{"formula": "Ni solute at the Σ9 (111)/(1̄1̄5)[11̄0] asymmetric tilt GB in fcc Cu", "case": "solute swapped for a Cu atom 2.2 Å from the plane of the boundary, one per 1.00 nm² of boundary area", "xc": "DFT (r2SCAN)", "remark": "this method missed its lab check", "segregation energy from a substitutional site in bulk Cu (negative if bound) [eV]": 0.00}
{"formula": "Cr at the Cu(111)/TiN(111) coincidence interface with Ti-terminated TiN", "case": "substituting at the most open Cu lattice site, areal density one solute per 0.66 nm², 4:3 cell matching, rotation angle 30°, TiN in-plane strains of -2.4% and -2.4%", "xc": "DFT (r2SCAN)", "remark": "not checked against measurements; an idealized interface, with no sites tried inside the TiN", "segregation energy from a substitutional site in bulk Cu (negative if bound) [eV]": -0.11}